Simulation summary

SiO₂/Si(001) interface, Si atom (bonded to 3 O at 1.63 to 1.66 Å and 1 Si at 2.42 Å; 1.4 Å from the defect's centre; 2.5 Å into the amorphous SiO2 from the interface) at an O vacancy (charge 0; 3.1 Å into the amorphous SiO2 from the interface) in a stack by HSE06 hybrid DFT (remark: one small model of the interface) -> Si IAO charge (ground state) 1.38 e
4H-SiC slab with SiO₂-covered polar surfaces, Si atom (bonded to 4 O at 1.53 to 1.69 Å; 1.5 Å from the defect's centre; 3.7 Å into the amorphous SiO2 from the interface at the Si face (0001) of 4H-SiC) at an O dangling bond (backed by one Si) (charge -1; 3.4 Å into the amorphous SiO2 from the interface at the Si face (0001) of 4H-SiC) in a stack by HSE06 hybrid DFT (remark: one small model of the interface) -> Si IAO charge (ground state) 1.70 e